Q: What does GGA-PBEsol give for Ca2SiO4 in Fddd (remark: doubtful)?
A: The mh* (harmonic average over directions) is 1.579 m_0.